Computed values

| compound | system | theory | remark | Gibbs free energy of TS7 relative to separated reactants (Si–N cleavage, 25 °C) [kJ mol⁻¹] | Gibbs free energy change from the separated reactants to the product complex at 25 °C [kJ mol⁻¹] |
|---|---|---|---|---|---|
| HF-mediated Si–N bond cleavage in the Si(NH2)2(OH)-NHSiH3 cluster model of SiN_x in water | 6 extra explicit H2O, [etchant] = 1 M, associative pathway | PBE0-D3(BJ)/SMD//B3LYP-D4 | this method missed its lab check | -17.7 | -62.9 |